HSE06 run on substitutional C on the Si site near the SiO2/4H-SiC(11-20) interface, 0.9 Å deep in the 4H-SiC at interface 1, bonded to 3 C atoms and 1 O atoms (remark: one site in one model; one charge is only metastable; this method missed its lab check; includes rebonding) finished: vertical level above valence band of 4H-SiC (charge +2 to +1) = 1.90 eV, relaxation energy after the vertical transition (charge +2 to +1) = 2.30 eV, mass-weighted displacement ΔQ between the charge states (+2/+1) = 4.7 amu^½ Å